Simulation summary

DFT (PBEsol) run on Mg-doped tetragonal (P42/nmc) Hf0.75Zr0.25O2 with Mg on 6.25% of cation sites and compensating vacancies on 3.12% of O sites, stress-free, one quasi-random Hf23Zr7Mg2O62 cell (remark: the same calculation in r2SCAN+rVV10 missed its lab check; the tetragonal cell is distorted, and is tetragonal only on average) finished: mean static relative permittivity at constant strain = 31.3, lowest principal clamped static permittivity ε^S = 21.0, second-largest principal static permittivity at constant strain = 31.7, highest principal static k value at fixed strain = 41.2
DFT (r2SCAN) run on m-ZrO2 (P21/c) with 12.5 cat.% Ce filling consecutive cation layers one by one along the polar phase's a axis, stress-free, Zr28Ce4O64 cell finished: mean static relative permittivity at constant strain = 21.8, lowest principal clamped static permittivity ε^S = 18.3, second-largest principal static permittivity at constant strain = 22.6, highest principal static k value at fixed strain = 24.5
DFT (r2SCAN) run on polar orthorhombic (Pca21) Hf0.25Zr0.75O2 with Mg on 3.12% of the cation sites and compensating vacancies on 1.56% of the O sites, stress-free, one quasi-random Zr24Hf7MgO63 cell finished: mean static relative permittivity at constant strain = 24.8, εaa(0) at fixed strain, a being the long axis = 20.9, clamped static relative permittivity along b = 26.3, static k value along the polar c axis at fixed strain = 27.0
DFT-LDA run on polar orthorhombic (Pca21) Hf0.5Zr0.5O2 with N on 3.12% of the anion sites and compensating vacancies on 1.56% of the O sites, (111) film at 0% biaxial strain, one quasi-random Hf16Zr16O61N2 cell (remark: not checked against measurements) finished: mean static relative permittivity at constant strain = 22.7, clamped out-of-plane dielectric constant of the film (static) = 22.7, ⟨ε∞⟩ = 5.42, εaa(0) at fixed strain, a being the long axis = 20.3, clamped static relative permittivity along b = 24.3, static k value along the polar c axis at fixed strain = 23.6
DFT (r2SCAN) run on polar Pca2₁ phase of Hf0.5Zr0.5O2 with 6.25 cat.% Y and 6.25 cat.% P, stress-free, one quasi-random Hf14Zr14Y2P2O64 cell finished: mean static relative permittivity at constant strain = 24.3, εaa(0) at fixed strain, a being the long axis = 20.6, clamped static relative permittivity along b = 24.2, static k value along the polar c axis at fixed strain = 28.1
hybrid DFT (HSE06) run on m-HfO2 (space group P21/c) with substitutional Sc at 6.25% of cation sites and H at 3.12% of anion sites, stress-free, one quasi-random Hf30Sc2O62H2 cell finished: mean static relative permittivity at constant strain = 16.6, lowest principal clamped static permittivity ε^S = 14.2, second-largest principal static permittivity at constant strain = 17.1, highest principal static k value at fixed strain = 18.4
DFT (PBEsol) run on perovskite SrZrO3 with 1 In for Zr and 1 Ta for Zr in 8 formula units, lowest arrangement found, stress-free, space group P-1, pseudocubic axes a ≤ b ≤ c, single domain at 0 K and fixed strain (remark: the same calculation in r2SCAN+rVV10 missed its lab check) finished: average total (electronic + ionic) dielectric constant = 37.5, total (electronic + ionic) dielectric constant along a = 41.0, static permittivity εb = 38.4, static permittivity εc = 33.3
hybrid DFT (HSE06) run on tetragonal P42/nmc ZrO2 with Si and Ti substituting 3.12% and 3.12% of the cations, respectively, stress-free, one quasi-random Zr30SiTiO64 cell (remark: the same calculation in r2SCAN+rVV10 missed its lab check) finished: mean static relative permittivity at constant strain = 47.9, lowest principal clamped static permittivity ε^S = 19.7, second-largest principal static permittivity at constant strain = 58.3, highest principal static k value at fixed strain = 65.6
r2SCAN+rVV10 run on monoclinic P21/c Hf0.25Zr0.75O2 with 6.25% cation-site Sr doping and 3.12% of O sites vacant for charge compensation, stress-free, one quasi-random Zr23Hf7Sr2O62 cell finished: mean static relative permittivity at constant strain = 19.2, lowest principal clamped static permittivity ε^S = 16.0, second-largest principal static permittivity at constant strain = 20.4, highest principal static k value at fixed strain = 21.3
DFT-LDA run on perovskite BaZrO3 with 1 Ge for Zr in 8 formula units, stress-free, space group C2/m, pseudocubic axes a ≤ b ≤ c, single domain at 0 K and fixed strain (remark: the same calculation in r2SCAN+rVV10 missed its lab check; its symmetry isn't settled) finished: average total (electronic + ionic) dielectric constant = 45.8, total (electronic + ionic) dielectric constant along a = 46.9, static permittivity εb = 45.3, static permittivity εc = 45.3
DFT-LDA run on Gd-doped tetragonal (P42/nmc) Hf0.75Zr0.25O2 with Gd on 12.5% of cation sites and compensating vacancies on 3.12% of O sites, stress-free, one quasi-random Hf21Zr7Gd4O62 cell (remark: the same calculation in r2SCAN+rVV10 missed its lab check; the cell is held, and may deform if free; linear only in small fields; nearer to cubic than to tetragonal) finished: mean static relative permittivity at constant strain = 33.3, lowest principal clamped static permittivity ε^S = 26.0, second-largest principal static permittivity at constant strain = 34.6, highest principal static k value at fixed strain = 39.2
DFT-LDA run on tetragonal P42/nmc Hf0.5Zr0.5O2 with Sr and Ta substituting 6.25% and 12.5% of the cations, respectively, stress-free, one quasi-random Hf13Zr13Ta4Sr2O64 cell (remark: the same calculation in r2SCAN+rVV10 missed its lab check; the tetragonal cell is distorted, and is tetragonal only on average) finished: mean static relative permittivity at constant strain = 30.0, lowest principal clamped static permittivity ε^S = 26.1, second-largest principal static permittivity at constant strain = 29.3, highest principal static k value at fixed strain = 34.5